* rock salt lead telluride [Fm-3m], substitutional Li on the Pb site (LiPb), in the growth that favours it most: r²SCAN+rVV10 with HSE06 band edges energy of formation for net charge +1 with the electron chemical potential at the VBM 1.06 eV, energy of formation for net charge 0 with the electron chemical potential at the VBM 0.50 eV, energy of formation for net charge -1 with the electron chemical potential at the VBM 0.50 eV
* C3H3F3NNaO3S [Pnma], (100) surface, ending in HF over 2 F, from the bulk band edges: DFT-HSE06 valence band maximum below the vacuum level 7.59 eV